DFT results

Task: estimate the MACE-MPA-0 (machine-learned potential) result for Pd-site Ni (Ni_{Pd}) in PdFeSi₄ (R3̄m, no. 166) (1 out of 4).
Answer: substitution energy E_sub -0.5 eV